DFT results

According to HSE06, the (100) surface of LaMn2GeSi (I4mm) (4.0 Å film) (remark: doubtful: it includes the strain energy of another functional's geometry) has a surface energy per unit area of 1.41 J m⁻². According to PBEsol, PuSrO$_{4}$(11$\bar{2}$0) (R$\bar{3}$m, #166) (7.8 Å thick film) has a surface energy per unit area of 0.73 J m⁻². According to r2SCAN, the (110) surface of MnGaSi (I4/mmm) (8.3 Å film) (remark: doubtful) has a surface energy per unit area of 1.38 J m⁻². According to MACE-MPA-0 (machine-learned potential), Mo$_{2}$Ta$_{5}$(101) (I4/mmm, #139) (9.6 Å thick film) has a surface energy per unit area of 2.88 J m⁻². According to r2SCAN+SOC, SnHgCa(10$\bar{1}$0) (P6$_{3}$mc, #186) (12.5 Å thick film) (remark: doubtful: it includes the strain energy of another functional's geometry) has a surface energy per unit area of 1.00 J m⁻². At the PBEsol level, the (010) surface of SrHN (Pnma) (7.8 Å film) shows a surface energy per unit area of 0.70 J m⁻². According to r2SCAN, BiMnCsCl$_{6}$(11$\bar{2}$0) (P312, #149) (6.8 Å thick film) has a surface energy per unit area of 0.12 J m⁻². At the BEEF-vdW level, the (010) surface of La2YIn3Te6 (C2/m) (6.7 Å film) (remark: doubtful: it includes the strain energy of another functional's geometry) shows a surface energy per unit area of 0.54 J m⁻². According to PBEsol, InLiK$_{2}$As$_{2}$(010) (Cmce, #64) (7.8 Å thick film) has a surface energy per unit area of 0.14 J m⁻². According to PBEsol, Pt$_{3}$Mn$_{2}$Ti(010) (Cmmm, #65) (5.9 Å thick film) (remark: not the ground state) has a surface energy per unit area of 2.24 J m⁻². According to PBEsol, CuAg$_{3}$La$_{4}$(110) (P4/mmm, #123) (7.8 Å thick film) has a surface energy per unit area of 0.89 J m⁻². According to AM05, InAg$_{5}$Au$_{6}$(001) (Immm, #71) (18.2 Å thick film) (remark: doubtful: it includes the strain energy of another functional's geometry) has a surface energy per unit area of 1.33 J m⁻². According to HSE06, MoTa$_{4}$C$_{4}$(100) (I4/m, #87) (13.8 Å thick film) (remark: doubtful: it includes the strain energy of another functional's geometry) has a surface energy per unit area of 2.84 J m⁻². At the PBEsol level, the (110) surface of ScPtAgZn (F-43m) (11.3 Å film) shows a surface energy per unit area of 1.26 J m⁻². At the PET-OMAD-S (machine-learned potential) level, BiAlS$_{2}$(11$\bar{2}$0) (R$\bar{3}$m, #166) (10.5 Å thick film) shows a surface energy per unit area of 0.47 J m⁻². At the PET-OMat-S (machine-learned potential) level, Al$_{4}$NiCo$_{2}$Rh(10$\bar{1}$0) (R$\bar{3}$m, #166) (3.5 Å thick film) shows a surface energy per unit area of 2.19 J m⁻². According to BEEF-vdW, ordered Ba$_{0.5}$Sr$_{0.5}$Au$_{2}$(100) (Immm, #71) (9.5 Å thick film) (remark: doubtful: it includes the strain energy of another functional's geometry) has a surface energy per unit area of 0.63 J m⁻². According to r2SCAN, BeSr$_{2}$P$_{2}$(100) (Cmc2$_{1}$, #36) (3.9 Å thick film) has a surface energy per unit area of 0.65 J m⁻². At the LDA level, eta-Ti$_{3}$N$_{2}$(11$\bar{2}$0) (6.0 Å thick film) (remark: doubtful: it includes the strain energy of another functional's geometry) shows a surface energy per unit area of 3.08 J m⁻². At the PBEsol level, V$_{3}$B$_{2}$(100) (P4/mbm, #127) (5.7 Å thick film) shows a surface energy per unit area of 4.30 J m⁻². According to r2SCAN, the (11-20) surface of HfTeH2 (R3m) (10.6 Å film) has a surface energy per unit area of 0.57 J m⁻². At the rMS-RPBEl level, SnPt$_{2}$SrAs(010) (P2$_{1}$/m, #11) (4.5 Å thick film) shows a surface energy per unit area of 0.63 J m⁻². At the LDA level, Rh$_{4}$Ir$_{5}$(001) (Immm, #71) (11.4 Å thick film) (remark: doubtful: it includes the strain energy of another functional's geometry) shows a surface energy per unit area of 3.76 J m⁻². At the r2SCAN+D3(BJ)-ATM level, GaRhVTi(110) (F$\bar{4}$3m, #216) (10.8 Å thick film) shows a surface energy per unit area of 2.46 J m⁻². At the WC level, Ag$_{5}$Ti$_{2}$(110) (I4/mmm, #139) (8.2 Å thick film) (remark: doubtful: it includes the strain energy of another functional's geometry) shows a surface energy per unit area of 1.62 J m⁻². At the r2SCAN+rVV10 level, RuCr$_{3}$(110) (P4/mmm, #123) (6.0 Å thick film) (remark: doubtful: it includes the strain energy of another functional's geometry) shows a surface energy per unit area of 3.75 J m⁻². At the HSE03 level, GaMn$_{2}$Ge(110) (I4mm, #107) (3.8 Å thick film) (remark: doubtful: it includes the strain energy of another functional's geometry) shows a surface energy per unit area of 0.94 J m⁻². According to MACE-MPA-0+D3(BJ) (machine-learned potential), a (010) slab of Al$_{4}$CO$_{4}$ (aluminum tetraoxycarbide) (Cmc2$_{1}$, #36) (8.6 Å thick film) has a surface energy per unit area of 2.57 J m⁻². At the LDA level, the (010) surface of MgBi2O4 (C2/m) (8.4 Å film) (remark: doubtful: it includes the strain energy of another functional's geometry) shows a surface energy per unit area of 1.02 J m⁻². At the r2SCAN+D3(BJ)-ATM level, SnZrSr$_{2}$O$_{6}$(010) (P2$_{1}$/c, #14) (5.8 Å thick film) shows a surface energy per unit area of 1.40 J m⁻². According to PBEsol, AgW$_{6}$(110) (C2/m, #12) (8.1 Å thick film) has a surface energy per unit area of 3.51 J m⁻². At the PBEsol level, Fe$_{4}$ScP$_{2}$(001) (P4$_{2}$/mnm, #136) (8.8 Å thick film) shows a surface energy per unit area of 2.69 J m⁻².